Relaxed structures from a DFT study of F at the Σ9 (114)[1-10] symmetric tilt grain boundary in fcc Cu

They can include metastable forms and reference structures, such as a clean host or a free molecule. Learned potentials proposed many of the starting structures, and made any amorphous part.

A bicrystal and its third vector (Cu215F), relaxed in r2SCAN:
216
Lattice="10.1135 0 0.0001 5.0567 10.727 0.0128 0.0002 0.0274 22.9143" pbc="T T T"
Cu 5.693 7.974 0.043
Cu 8.221 7.973 0.041
Cu 10.75 7.975 0.042
Cu 13.278 7.973 0.041
Cu 3.164 4.625 0.598
Cu 5.693 4.625 0.599
Cu 8.222 4.625 0.598
Cu 10.75 4.626 0.598
Cu 0.636 0.575 1.014
Cu 3.165 0.575 1.014
Cu 5.693 0.576 1.013
Cu 8.221 0.575 1.014
Cu 4.429 6.582 1.577
Cu 6.957 6.582 1.577
Cu 9.486 6.583 1.576
Cu 12.013 6.583 1.576
Cu 4.43 9.205 2.004
Cu 6.956 9.205 2.004
Cu 9.484 9.205 2.003
Cu 12.016 9.205 2.003
Cu 3.165 2.736 2.144
Cu 5.693 2.736 2.144
Cu 8.221 2.736 2.145
Cu 10.75 2.736 2.145
Cu 3.164 5.022 3.018
Cu 5.693 5.022 3.019
Cu 8.221 5.022 3.018
Cu 10.749 5.022 3.018
Cu 1.9 0.825 3.151
Cu 4.428 0.827 3.153
Cu 6.958 0.827 3.153
Cu 9.486 0.825 3.151
Cu 5.693 7.46 3.558
Cu 8.221 7.461 3.557
Cu 10.75 7.459 3.557
Cu 13.278 7.461 3.557
Cu 1.901 3.255 4.216
Cu 4.428 3.254 4.218
Cu 6.958 3.254 4.219
Cu 9.484 3.255 4.216
Cu 5.693 9.754 4.294
Cu 8.22 9.754 4.291
Cu 10.75 9.752 4.284
Cu 13.279 9.754 4.291
Cu 4.427 5.732 5.027
Cu 6.958 5.732 5.027
Cu 9.486 5.731 5.026
Cu 12.013 5.731 5.026
Cu 3.161 1.404 5.235
Cu 5.693 1.403 5.232
Cu 8.224 1.404 5.236
Cu 10.749 1.407 5.229
Cu 4.429 8.04 5.725
Cu 6.957 8.041 5.725
Cu 9.487 8.04 5.722
Cu 12.012 8.04 5.722
Cu 3.161 3.958 6.233
Cu 5.693 3.962 6.231
Cu 8.225 3.958 6.233
Cu 10.749 3.957 6.225
Cu 6.953 10.354 6.43
Cu 9.486 10.353 6.42
Cu 12.013 10.352 6.421
Cu 14.546 10.354 6.43
Cu 4.428 2.111 7.244
Cu 6.957 2.111 7.244
Cu 3.16 6.328 7.17
Cu 5.692 6.335 7.164
Cu 8.225 6.328 7.171
Cu 10.749 6.327 7.169
Cu 1.893 2.103 7.255
Cu 9.492 2.103 7.255
Cu 5.693 8.625 7.89
Cu 8.227 8.625 7.875
Cu 10.749 8.626 7.886
Cu 13.272 8.625 7.875
Cu 4.429 4.541 8.312
Cu 6.956 4.541 8.312
Cu 9.492 4.528 8.32
Cu 12.007 4.528 8.32
Cu 3.158 0.339 8.426
Cu 5.692 0.343 8.425
Cu 8.227 0.339 8.426
Cu 0.636 0.327 8.456
Cu 3.161 2.631 9.318
Cu 5.692 2.634 9.316
Cu 8.224 2.631 9.318
Cu 10.749 2.603 9.334
Cu 4.426 6.874 9.457
Cu 6.959 6.874 9.458
Cu 9.488 6.882 9.46
Cu 12.011 6.882 9.46
Cu 6.97 9.476 9.843
Cu 14.528 9.476 9.843
Cu 9.487 9.503 9.86
Cu 12.012 9.503 9.86
Cu 3.161 4.784 10.454
Cu 5.692 4.787 10.458
Cu 8.224 4.784 10.455
Cu 10.749 4.761 10.468
Cu 3.215 0.733 10.823
Cu 5.693 0.738 10.848
Cu 8.171 0.732 10.822
F 0.638 0.844 11.122
Cu 5.693 8.128 11.401
Cu 8.219 8.15 11.422
Cu 10.749 8.146 11.421
Cu 13.28 8.15 11.422
Cu 1.919 2.743 11.514
Cu 9.466 2.742 11.515
Cu 4.429 2.752 11.505
Cu 6.956 2.752 11.505
Cu 9.487 6.129 12.047
Cu 12.011 6.129 12.047
Cu 4.422 6.124 12.051
Cu 6.963 6.124 12.051
Cu 6.952 10.21 12.434
Cu 14.548 10.211 12.434
Cu 9.483 10.184 12.473
Cu 12.016 10.185 12.474
Cu 3.161 4.16 13.033
Cu 5.693 4.168 13.029
Cu 8.225 4.16 13.033
Cu 10.75 4.156 13.031
Cu 3.16 1.553 13.473
Cu 5.693 1.555 13.477
Cu 8.225 1.553 13.473
Cu 10.749 1.619 13.624
Cu 4.435 8.048 13.579
Cu 6.951 8.047 13.58
Cu 9.488 8.022 13.597
Cu 12.012 8.022 13.597
Cu 4.426 5.746 14.462
Cu 6.96 5.746 14.462
Cu 9.488 5.741 14.468
Cu 12.011 5.741 14.468
Cu 8.214 9.948 14.594
Cu 10.75 9.936 14.607
Cu 13.287 9.948 14.594
Cu 5.693 9.966 14.59
Cu 1.91 3.32 15.042
Cu 4.432 3.311 15.024
Cu 6.953 3.311 15.024
Cu 9.475 3.32 15.042
Cu 5.693 7.516 15.656
Cu 8.218 7.517 15.66
Cu 10.75 7.513 15.671
Cu 13.281 7.517 15.661
Cu 1.911 1.014 15.774
Cu 4.432 1.014 15.754
Cu 6.955 1.014 15.754
Cu 9.476 1.014 15.774
Cu 3.167 5.043 16.485
Cu 5.693 5.044 16.481
Cu 8.219 5.043 16.485
Cu 10.75 5.044 16.488
Cu 4.432 9.366 16.683
Cu 6.954 9.365 16.683
Cu 9.481 9.368 16.681
Cu 12.019 9.368 16.681
Cu 3.168 2.73 17.195
Cu 5.693 2.73 17.192
Cu 8.218 2.73 17.195
Cu 10.75 2.732 17.2
Cu 4.43 6.82 17.679
Cu 6.956 6.82 17.679
Cu 9.484 6.82 17.681
Cu 12.016 6.82 17.681
Cu 0.637 0.416 17.894
Cu 3.167 0.415 17.894
Cu 5.693 0.416 17.893
Cu 8.22 0.415 17.894
Cu 4.43 4.444 18.625
Cu 6.957 4.444 18.625
Cu 9.485 4.444 18.629
Cu 12.015 4.444 18.629
Cu 5.693 8.669 18.702
Cu 8.221 8.67 18.701
Cu 10.75 8.672 18.696
Cu 13.279 8.67 18.701
Cu 1.901 2.149 19.36
Cu 4.429 2.149 19.357
Cu 6.958 2.149 19.357
Cu 9.485 2.149 19.36
Cu 3.166 6.245 19.763
Cu 5.693 6.245 19.761
Cu 8.22 6.245 19.763
Cu 10.75 6.246 19.762
Cu 6.957 10.439 19.902
Cu 9.485 10.438 19.902
Cu 12.015 10.438 19.902
Cu 14.543 10.438 19.902
Cu 4.429 8.153 20.777
Cu 6.957 8.153 20.777
Cu 9.487 8.153 20.774
Cu 12.014 8.153 20.774
Cu 3.165 3.895 20.914
Cu 5.693 3.894 20.914
Cu 8.222 3.895 20.914
Cu 10.75 3.895 20.915
Cu 0.637 1.275 21.342
Cu 3.165 1.275 21.342
Cu 5.693 1.274 21.342
Cu 8.222 1.275 21.342
Cu 4.43 5.99 21.9
Cu 6.957 5.99 21.9
Cu 9.486 5.991 21.9
Cu 12.014 5.991 21.9
Cu 6.957 10.044 22.32
Cu 9.484 10.043 22.32
Cu 12.016 10.043 22.32
Cu 14.543 10.044 22.32
Cu 1.901 2.666 22.879
Cu 4.428 2.665 22.878
Cu 6.958 2.665 22.878
Cu 9.486 2.666 22.879

A bicrystal and its third vector (Cu216), relaxed in r2SCAN:
216
Lattice="10.1135 0 0 5.0567 10.727 0 0 0 22.9151" pbc="T T T"
Cu 5.689 7.98 0.038
Cu 8.217 7.98 0.038
Cu 10.746 7.98 0.038
Cu 13.274 7.98 0.038
Cu 3.16 4.632 0.599
Cu 5.689 4.632 0.599
Cu 8.217 4.632 0.599
Cu 10.746 4.632 0.599
Cu 0.632 0.578 1.013
Cu 3.16 0.578 1.013
Cu 5.689 0.578 1.013
Cu 8.217 0.578 1.013
Cu 4.425 6.591 1.577
Cu 6.953 6.591 1.577
Cu 9.481 6.591 1.577
Cu 12.01 6.591 1.577
Cu 4.425 9.208 2.003
Cu 6.953 9.208 2.003
Cu 9.481 9.208 2.003
Cu 12.01 9.208 2.003
Cu 3.16 2.74 2.141
Cu 5.689 2.74 2.141
Cu 8.217 2.74 2.141
Cu 10.746 2.74 2.141
Cu 3.16 5.027 3.018
Cu 5.689 5.027 3.018
Cu 8.217 5.027 3.018
Cu 10.746 5.027 3.018
Cu 1.896 0.829 3.15
Cu 4.425 0.829 3.15
Cu 6.953 0.829 3.15
Cu 9.481 0.829 3.15
Cu 5.689 7.463 3.562
Cu 8.217 7.463 3.562
Cu 10.746 7.463 3.562
Cu 13.274 7.463 3.562
Cu 1.896 3.257 4.214
Cu 4.425 3.257 4.214
Cu 6.953 3.257 4.214
Cu 9.481 3.257 4.214
Cu 5.689 9.757 4.29
Cu 8.217 9.757 4.29
Cu 10.746 9.757 4.29
Cu 13.274 9.757 4.29
Cu 4.425 5.734 5.029
Cu 6.953 5.734 5.029
Cu 9.481 5.734 5.029
Cu 12.01 5.734 5.029
Cu 3.16 1.405 5.23
Cu 5.689 1.405 5.23
Cu 8.217 1.405 5.23
Cu 10.746 1.405 5.23
Cu 4.425 8.045 5.729
Cu 6.953 8.045 5.729
Cu 9.481 8.045 5.729
Cu 12.01 8.045 5.729
Cu 3.16 3.959 6.227
Cu 5.689 3.959 6.227
Cu 8.217 3.959 6.227
Cu 10.746 3.959 6.227
Cu 6.953 10.356 6.429
Cu 9.481 10.356 6.429
Cu 12.01 10.356 6.429
Cu 14.538 10.356 6.429
Cu 1.896 2.107 7.243
Cu 4.425 2.107 7.243
Cu 6.953 2.107 7.243
Cu 9.481 2.107 7.243
Cu 3.16 6.334 7.167
Cu 5.689 6.334 7.167
Cu 8.217 6.334 7.167
Cu 10.746 6.334 7.167
Cu 5.689 8.628 7.895
Cu 8.217 8.628 7.895
Cu 10.746 8.628 7.895
Cu 13.274 8.628 7.895
Cu 4.425 4.534 8.308
Cu 6.953 4.534 8.308
Cu 9.481 4.534 8.308
Cu 12.01 4.534 8.308
Cu 0.632 0.337 8.44
Cu 3.16 0.337 8.44
Cu 5.689 0.337 8.44
Cu 8.217 0.337 8.44
Cu 3.16 2.623 9.316
Cu 5.689 2.623 9.316
Cu 8.217 2.623 9.316
Cu 10.746 2.623 9.316
Cu 4.425 6.883 9.455
Cu 6.953 6.883 9.455
Cu 9.481 6.883 9.455
Cu 12.01 6.883 9.455
Cu 6.953 9.5 9.881
Cu 9.481 9.5 9.881
Cu 12.01 9.5 9.881
Cu 14.538 9.5 9.881
Cu 3.16 4.785 10.445
Cu 5.689 4.785 10.445
Cu 8.217 4.785 10.445
Cu 10.746 4.785 10.445
Cu 0.632 0.732 10.859
Cu 3.16 0.732 10.859
Cu 5.689 0.732 10.859
Cu 8.217 0.732 10.859
Cu 5.689 8.11 11.419
Cu 8.217 8.11 11.419
Cu 10.746 8.11 11.419
Cu 13.274 8.11 11.419
Cu 1.896 2.747 11.496
Cu 4.425 2.747 11.496
Cu 6.953 2.747 11.496
Cu 9.481 2.747 11.496
Cu 4.425 6.095 12.056
Cu 6.953 6.095 12.056
Cu 9.481 6.095 12.056
Cu 12.01 6.095 12.056
Cu 6.953 10.149 12.471
Cu 9.481 10.149 12.471
Cu 12.01 10.149 12.471
Cu 14.538 10.149 12.471
Cu 3.16 4.136 13.034
Cu 5.689 4.136 13.034
Cu 8.217 4.136 13.034
Cu 10.746 4.136 13.034
Cu 3.16 1.519 13.46
Cu 5.689 1.519 13.46
Cu 8.217 1.519 13.46
Cu 10.746 1.519 13.46
Cu 4.425 7.987 13.599
Cu 6.953 7.987 13.599
Cu 9.481 7.987 13.599
Cu 12.01 7.987 13.599
Cu 4.425 5.7 14.475
Cu 6.953 5.7 14.475
Cu 9.481 5.7 14.475
Cu 12.01 5.7 14.475
Cu 5.689 9.898 14.608
Cu 8.217 9.898 14.608
Cu 10.746 9.898 14.608
Cu 13.274 9.898 14.608
Cu 1.896 3.264 15.02
Cu 4.425 3.264 15.02
Cu 6.953 3.264 15.02
Cu 9.481 3.264 15.02
Cu 1.896 0.97 15.748
Cu 4.425 0.97 15.748
Cu 6.953 0.97 15.748
Cu 9.481 0.97 15.748
Cu 5.689 7.47 15.672
Cu 8.217 7.47 15.672
Cu 10.746 7.47 15.672
Cu 13.274 7.47 15.672
Cu 3.16 4.993 16.486
Cu 5.689 4.993 16.486
Cu 8.217 4.993 16.486
Cu 10.746 4.993 16.486
Cu 4.425 9.322 16.688
Cu 6.953 9.322 16.688
Cu 9.481 9.322 16.688
Cu 12.01 9.322 16.688
Cu 3.16 2.682 17.186
Cu 5.689 2.682 17.186
Cu 8.217 2.682 17.186
Cu 10.746 2.682 17.186
Cu 4.425 6.768 17.685
Cu 6.953 6.768 17.685
Cu 9.481 6.768 17.685
Cu 12.01 6.768 17.685
Cu 0.632 0.371 17.886
Cu 3.16 0.371 17.886
Cu 5.689 0.371 17.886
Cu 8.217 0.371 17.886
Cu 4.425 4.393 18.625
Cu 6.953 4.393 18.625
Cu 9.481 4.393 18.625
Cu 12.01 4.393 18.625
Cu 5.689 8.62 18.701
Cu 8.217 8.62 18.701
Cu 10.746 8.62 18.701
Cu 13.274 8.62 18.701
Cu 1.896 2.099 19.353
Cu 4.425 2.099 19.353
Cu 6.953 2.099 19.353
Cu 9.481 2.099 19.353
Cu 3.16 6.193 19.765
Cu 5.689 6.193 19.765
Cu 8.217 6.193 19.765
Cu 10.746 6.193 19.765
Cu 6.953 10.39 19.897
Cu 9.481 10.39 19.897
Cu 12.01 10.39 19.897
Cu 14.538 10.39 19.897
Cu 4.425 8.104 20.774
Cu 6.953 8.104 20.774
Cu 9.481 8.104 20.774
Cu 12.01 8.104 20.774
Cu 3.16 3.844 20.912
Cu 5.689 3.844 20.912
Cu 8.217 3.844 20.912
Cu 10.746 3.844 20.912
Cu 0.632 1.227 21.338
Cu 3.16 1.227 21.338
Cu 5.689 1.227 21.338
Cu 8.217 1.227 21.338
Cu 4.425 5.941 21.902
Cu 6.953 5.941 21.902
Cu 9.481 5.941 21.902
Cu 12.01 5.941 21.902
Cu 6.953 9.995 22.316
Cu 9.481 9.995 22.316
Cu 12.01 9.995 22.316
Cu 14.538 9.995 22.316
Cu 1.896 2.617 22.877
Cu 4.425 2.617 22.877
Cu 6.953 2.617 22.877
Cu 9.481 2.617 22.877
